First-principles data

DFT (r2SCAN) gives Sn₃Rh₉Y₃Ge₂ (space group P-62m, #189) a states at the Fermi level of 0.19 per eV per atom.